Simulation summary

InAgAu3 (P3m1), neutral missing gold atom (v_Au) (next to 2 Ag, 6 Au and 3 In), simulation box of 30 atoms
functional: DFT (PBEsol)
average outward breathing displacement of the defect's nearest neighbours: -0.144 angstrom
max. displacement of host atoms: 0.338 angstrom